PBEsol gives orthorhombic Co4GeSi (Pmn2_1, #31) a DOS within ~0.4 eV of E_F of 1.002 states/eV per atom, a spin polarization near the Fermi level of -11.79 % and a largest on-site spin moment of 0.431 μ_B.
PBEsol predicts that rhombohedral Ru2Co3Si10 (R-3m, #166) has a DOS within ~0.4 eV of E_F of 0.384 states/eV per atom.